DFT results

Within r2SCAN ΔSCF on r2SCAN+rVV10 geometries, an N atom (in C8H24N4Ta; bonded to 2 C and Ta) of the adsorbed product of the step Ta(NMe2)5 → Ta(NMe2)4* + NMe2* on bare Ru(0001) (coverage 0.99 per nm²) (remark: not checked against measurements; the product may have lower forms) is found to have an initial-state part of the N 1s shift (relative to N bonded to 2 C and Ta in gaseous Ta(NMe2)5, the mean over its unlike such atoms, after adding the adsorbate-free surface's work function) of 2.06 eV.
Within r2SCAN ΔSCF on r2SCAN+rVV10 geometries, an N atom (in C2H6N; bonded to 2 C, and to Ti of the surface) of the adsorbed product of the step SiMe3(NMe2) → SiMe3* + NMe2* on pristine TiN(100) (surface concentration Γ = 0.86 nm⁻²) (remark: its lab check passed, but had no case like this; the product may have lower forms) is found to have an initial-state term of ΔE_B(N 1s) relative to the substrate line of -0.30 eV.